According to DFT (PBEsol), the (110) surface of NiAu4 in I4/m (4.5 Å film) has a specific surface energy of 1.37 J m⁻².
According to r2SCAN meta-GGA, the (100) surface of tetragonal Cd₂Hg₂Te₅Zn in I4̄m2, tetragonal (9.1 Å thin film) has a valence band maximum below the vacuum level of 5.28 eV.